We ran Boltzmann equation in r2SCAN on PbCd2O4 (No. 55) and found that its orientation-averaged phonon thermal conductivity at 300 K from r²SCAN Boltzmann transport calculations is 4.87 W/(m K).

When PrSmO2Te (P4/nmm) (temperature: 300) is calculated with Boltzmann equation in r2SCAN, the orientation-averaged phonon thermal conductivity at 300 K from r²SCAN Boltzmann transport calculations is 6.30 W/(m K), the minimum over directions of the r2SCAN lattice thermal conductivity (LTC) at 300 K is 2.53 W/(m K), the r2SCAN anisotropy ratio (max/min) of the lattice thermal conductivity κL at 300 K is 3.2, the mean phonon Γ/ω (r2SCAN, 300 K) is 1.4 % and the Wigner coherence term as a fraction of the total lattice thermal conductivity at 300 K (r2SCAN, Boltzmann transport) is 2 %.

When KZnAs (No. 187) (temperature: 300, grain: 50) is calculated with Boltzmann equation in r2SCAN, the orientation-averaged phonon thermal conductivity at 300 K from r²SCAN Boltzmann transport calculations is 4.04 W/(m K), the lattice thermal conductivity along the least conductive direction at 300 K (BTE, r2SCAN) is 1.49 W/(m K), the max/min LTC anisotropy at 300 K (DFT-r2SCAN + BTE) is 3.58, the mean relative phonon linewidth at 300 K (BTE, r2SCAN) is 2.0 %, the Wigner coherence term as a fraction of the total lattice thermal conductivity at 300 K (r2SCAN, Boltzmann transport) is 1 % and the κL (r2SCAN, T = 300 K, grain size 50 nm) is 2.5 W/(m K).

When Rb3AsSe4 (No. 161) (temperature: 300) is calculated with Boltzmann equation in r2SCAN, the orientation-averaged phonon thermal conductivity at 300 K from r²SCAN Boltzmann transport calculations is 0.26 W/(m K), the lattice thermal conductivity along the least conductive direction at 300 K (BTE, r2SCAN) is 0.24 W/(m K) and the max/min LTC anisotropy at 300 K (DFT-r2SCAN + BTE) is 1.14.

When marcasite-type OsP2 (No. 58) is calculated with Boltzmann equation in r2SCAN, the orientation-averaged phonon thermal conductivity at 300 K from r²SCAN Boltzmann transport calculations is 39.10 W/(m K).

We ran Boltzmann equation in r2SCAN on AlRh(BO3)2 (No. 148) (temperature: 300, grain: 20) and found that its orientation-averaged phonon thermal conductivity at 300 K from r²SCAN Boltzmann transport calculations is 43.36 W/(m K), its lattice thermal conductivity along the least conductive direction at 300 K (BTE, r2SCAN) is 35.16 W/(m K), its max/min LTC anisotropy at 300 K (DFT-r2SCAN + BTE) is 1.35, its mean relative phonon linewidth at 300 K (BTE, r2SCAN) is 0.5 %, its Wigner coherence term as a fraction of the total lattice thermal conductivity at 300 K (r2SCAN, Boltzmann transport) is 1 % and its κL (r2SCAN, T = 300 K, grain size 20 nm) is 10.5 W/(m K).

When ilmenite-type ZnTiO3 (R-3) (temperature: 300) is calculated with Boltzmann equation in r2SCAN, the orientation-averaged phonon thermal conductivity at 300 K from r²SCAN Boltzmann transport calculations is 6.44 W/(m K), the minimum over directions of the r2SCAN lattice thermal conductivity (LTC) at 300 K is 5.70 W/(m K), the max/min LTC anisotropy at 300 K (DFT-r2SCAN + BTE) is 1.20, the mean relative phonon linewidth at 300 K (BTE, r2SCAN) is 3.2 % and the Wigner coherence term as a fraction of the total lattice thermal conductivity at 300 K (r2SCAN, Boltzmann transport) is 9 %.

When Th2AsO3 (C2/m) (temperature: 300) is calculated with Boltzmann equation in r2SCAN, the orientation-averaged phonon thermal conductivity at 300 K from r²SCAN Boltzmann transport calculations is 6.53 W/(m K).

We ran Boltzmann equation in r2SCAN+rVV10 on Y2CBr2 (No. 164) (temperature: 300) and found that its orientation-averaged phonon thermal conductivity at 300 K from r²SCAN Boltzmann transport calculations is 7.20 W/(m K), its lattice thermal conductivity along the least conductive direction at 300 K (BTE, r2SCAN) is 1.29 W/(m K), its r2SCAN+rVV10 anisotropy ratio (max/min) of the lattice thermal conductivity at 300 K is 7.9, its mean relative phonon linewidth at 300 K (dispersion-corrected r2SCAN) is 1.7 % and its Wigner coherence term as a fraction of the total lattice thermal conductivity at 300 K (r2SCAN, Boltzmann transport) is 1 %.

When vacancy-ordered double perovskite Cs2PtI6 (temperature: 300) is calculated with Boltzmann equation in r2SCAN+rVV10, the orientation-averaged phonon thermal conductivity at 300 K from r²SCAN Boltzmann transport calculations is 0.35 W/(m K).

We ran Boltzmann equation in r2SCAN+rVV10 on ZrBrCl (No. 164) (temperature: 300) and found that its orientation-averaged phonon thermal conductivity at 300 K from r²SCAN Boltzmann transport calculations is 17.44 W/(m K).

We ran Boltzmann equation in r2SCAN+rVV10 on K2SnAs2 (No. 72) (temperature: 300) and found that its orientation-averaged phonon thermal conductivity at 300 K from r²SCAN Boltzmann transport calculations is 0.84 W/(m K), its lattice thermal conductivity along the least conductive direction at 300 K (BTE, r2SCAN) is 0.58 W/(m K), its max/min LTC anisotropy at 300 K (DFT-r2SCAN + BTE) is 2.02, its mean relative phonon linewidth at 300 K (dispersion-corrected r2SCAN) is 5.4 % and its coherence fraction κC/(κP + κC) at 300 K in vdW-corrected r2SCAN is 14 %.

We ran Boltzmann equation in r2SCAN on NaReN2 (No. 194) (temperature: 300) and found that its orientation-averaged phonon thermal conductivity at 300 K from r²SCAN Boltzmann transport calculations is 70.89 W/(m K) and its Wigner coherence term as a fraction of the total lattice thermal conductivity at 300 K (r2SCAN, Boltzmann transport) is 0.0 %.

When CsLaS6 (No. 125) (temperature: 300) is calculated with Boltzmann equation in r2SCAN, the orientation-averaged phonon thermal conductivity at 300 K from r²SCAN Boltzmann transport calculations is 0.76 W/(m K).

When AgTh3AsO5 (P4/nmm) (temperature: 300) is calculated with Boltzmann equation in r2SCAN, the orientation-averaged phonon thermal conductivity at 300 K from r²SCAN Boltzmann transport calculations is 4.97 W/(m K), the minimum over directions of the r2SCAN lattice thermal conductivity (LTC) at 300 K is 2.07 W/(m K), the r2SCAN anisotropy ratio (max/min) of the lattice thermal conductivity κL at 300 K is 3.1, the mean phonon Γ/ω (r2SCAN, 300 K) is 2.3 % and the Wigner coherence term as a fraction of the total lattice thermal conductivity at 300 K (r2SCAN, Boltzmann transport) is 9 %.

We ran Boltzmann equation in r2SCAN+rVV10 on Ba2CaLaSb3 (No. 9) and found that its orientation-averaged phonon thermal conductivity at 300 K from r²SCAN Boltzmann transport calculations is 1.13 W/(m K), its lattice thermal conductivity along the least conductive direction at 300 K (BTE, r2SCAN) is 1.06 W/(m K), its coherence fraction κC/(κP + κC) at 300 K in vdW-corrected r2SCAN is 12 %, its mean relative phonon linewidth at 300 K (dispersion-corrected r2SCAN) is 1.8 % and its max/min LTC anisotropy at 300 K (DFT-r2SCAN + BTE) is 1.15.

When CsZnSb2 (No. 14) is calculated with Boltzmann equation in r2SCAN, the orientation-averaged phonon thermal conductivity at 300 K from r²SCAN Boltzmann transport calculations is 0.37 W/(m K), the max/min LTC anisotropy at 300 K (DFT-r2SCAN + BTE) is 1.92 and the lattice thermal conductivity along the least conductive direction at 300 K (BTE, r2SCAN) is 0.23 W/(m K).

When SrPb4Er4Se11 (C2/m) (temperature: 300) is calculated with Boltzmann equation in r2SCAN, the orientation-averaged phonon thermal conductivity at 300 K from r²SCAN Boltzmann transport calculations is 0.82 W/(m K), the lattice thermal conductivity along the least conductive direction at 300 K (BTE, r2SCAN) is 0.52 W/(m K), the max/min LTC anisotropy at 300 K (DFT-r2SCAN + BTE) is 2.45, the mean relative phonon linewidth at 300 K (BTE, r2SCAN) is 3.1 % and the Wigner coherence term as a fraction of the total lattice thermal conductivity at 300 K (r2SCAN, Boltzmann transport) is 20 %.

We ran Boltzmann equation in r2SCAN+rVV10 on K3Ba2Bi3 (No. 121) (temperature: 300) and found that its orientation-averaged phonon thermal conductivity at 300 K from r²SCAN Boltzmann transport calculations is 0.37 W/(m K).

When La4PoO4Se (P4/mmm) (temperature: 300) is calculated with Boltzmann equation in r2SCAN+rVV10, the orientation-averaged phonon thermal conductivity at 300 K from r²SCAN Boltzmann transport calculations is 6.20 W/(m K).

When β-CdUO4 (temperature: 300) is calculated with Boltzmann equation in r2SCAN, the orientation-averaged phonon thermal conductivity at 300 K from r²SCAN Boltzmann transport calculations is 8.93 W/(m K).

When Ba3Ga2N4 (No. 52) (temperature: 300) is calculated with Boltzmann equation in r2SCAN, the orientation-averaged phonon thermal conductivity at 300 K from r²SCAN Boltzmann transport calculations is 1.98 W/(m K), the minimum over directions of the r2SCAN lattice thermal conductivity (LTC) at 300 K is 1.41 W/(m K), the r2SCAN anisotropy ratio (max/min) of the lattice thermal conductivity κL at 300 K is 2.2, the mean phonon Γ/ω (r2SCAN, 300 K) is 2.5 % and the Wigner coherence term as a fraction of the total lattice thermal conductivity at 300 K (r2SCAN, Boltzmann transport) is 20 %.

We ran Boltzmann equation in r2SCAN+rVV10 on Ba2As3P4Br (P21/m) (temperature: 300) and found that its orientation-averaged phonon thermal conductivity at 300 K from r²SCAN Boltzmann transport calculations is 0.52 W/(m K).

When LiAlF4 (No. 14) (temperature: 300) is calculated with Boltzmann equation in r2SCAN, the orientation-averaged phonon thermal conductivity at 300 K from r²SCAN Boltzmann transport calculations is 6.36 W/(m K).

When RhBO3 (No. 167) (temperature: 300) is calculated with Boltzmann equation in r2SCAN, the orientation-averaged phonon thermal conductivity at 300 K from r²SCAN Boltzmann transport calculations is 63.01 W/(m K), the minimum over directions of the r2SCAN lattice thermal conductivity (LTC) at 300 K is 58.00 W/(m K), the max/min LTC anisotropy at 300 K (DFT-r2SCAN + BTE) is 1.13, the mean relative phonon linewidth at 300 K (BTE, r2SCAN) is 0.6 % and the Wigner coherence term as a fraction of the total lattice thermal conductivity at 300 K (r2SCAN, Boltzmann transport) is 1 %.

When Na3BiO4 (No. 13) is calculated with Boltzmann equation in r2SCAN, the orientation-averaged phonon thermal conductivity at 300 K from r²SCAN Boltzmann transport calculations is 2.91 W/(m K), the max/min LTC anisotropy at 300 K (DFT-r2SCAN + BTE) is 1.43 and the lattice thermal conductivity along the least conductive direction at 300 K (BTE, r2SCAN) is 2.39 W/(m K).

When K2GaAs2 (No. 62) (temperature: 300) is calculated with Boltzmann equation in r2SCAN+rVV10, the orientation-averaged phonon thermal conductivity at 300 K from r²SCAN Boltzmann transport calculations is 0.60 W/(m K), the mean relative phonon linewidth at 300 K (dispersion-corrected r2SCAN) is 2.9 % and the coherence fraction κC/(κP + κC) at 300 K in vdW-corrected r2SCAN is 22 %.

We ran Boltzmann equation in r2SCAN+D4 on NbS2F2 (P-1) (temperature: 300) and found that its orientation-averaged phonon thermal conductivity at 300 K from r²SCAN Boltzmann transport calculations is 13.36 W/(m K), its lattice thermal conductivity along the least conductive direction at 300 K (BTE, r2SCAN) is 1.92 W/(m K) and its Wigner coherence term as a fraction of the total lattice thermal conductivity at 300 K (r2SCAN, Boltzmann transport) is 1 %.

When TbOBr (No. 129) (temperature: 300) is calculated with Boltzmann equation in r2SCAN+rVV10, the orientation-averaged phonon thermal conductivity at 300 K from r²SCAN Boltzmann transport calculations is 7.12 W/(m K), the lattice thermal conductivity along the least conductive direction at 300 K (BTE, r2SCAN) is 1.11 W/(m K), the r2SCAN+rVV10 anisotropy ratio (max/min) of the lattice thermal conductivity at 300 K is 9.1, the mean relative phonon linewidth at 300 K (dispersion-corrected r2SCAN) is 1.3 % and the Wigner coherence term as a fraction of the total lattice thermal conductivity at 300 K (r2SCAN, Boltzmann transport) is 1 %.

We ran Boltzmann equation in r2SCAN on RhF3 (R-3c) and found that its orientation-averaged phonon thermal conductivity at 300 K from r²SCAN Boltzmann transport calculations is 26.22 W/(m K).

When Na2InO2F (P-3m1) (temperature: 300) is calculated with Boltzmann equation in r2SCAN, the orientation-averaged phonon thermal conductivity at 300 K from r²SCAN Boltzmann transport calculations is 8.67 W/(m K).

When Dy2MgO2Cl4 (No. 166) (temperature: 300) is calculated with Boltzmann equation in r2SCAN+rVV10, the orientation-averaged phonon thermal conductivity at 300 K from r²SCAN Boltzmann transport calculations is 8.95 W/(m K), the mean relative phonon linewidth at 300 K (dispersion-corrected r2SCAN) is 1.7 % and the Wigner coherence term as a fraction of the total lattice thermal conductivity at 300 K (r2SCAN, Boltzmann transport) is 2 %.